When Ba8Sr8HfTi15O48 (Imm2) is calculated with r2SCANh, the calculated electronic band gap is 3.14 eV. We ran DFT (PBEsol) on the (211) facet of BaPdBi (Pnma) and found that its work function Φ is 3.21 eV. We ran r2SCAN meta-GGA on a S_i center in Mg2C3 (C2/m) (remark: for that concentration alone) and found that its S–host binding energy for a single guest atom is -1.86 eV. We ran r2SCAN+rVV10 on Y4In2O (P2_1/m) and found that its formation energy is -1.32 eV atom⁻¹.